When CaCd3O2S2 in Pmm2 is calculated with MVS, the electron effective mass m* is 0.21 mₑ. We ran PBEsol on substitutional Ti on the La site in SrLaNiO₄ in No. 63 (1 in 4) and found that its density of electronic states g(E) within roughly 0.4 eV on either side of the Fermi level is 0.234 states/eV per atom, its spin polarisation of the electronic states near the Fermi level is -10.65 %, its net spin magnetisation per cell is 1.754 μB and its highest spin moment of any atom is 0.862 μB. We ran r2SCAN on the neutral Kr interstitial in Hf₆NS in No. 163 (32-atom cell) and found that its density of electronic states g(E) within roughly 0.4 eV on either side of the Fermi level is 0.456 states/eV per atom. We ran MACE-MPA-0 (machine-learned potential) on Mg₈NiPd₅Cu₂ in No. 10 and found that its ΔEf is -0.50 eV/atom.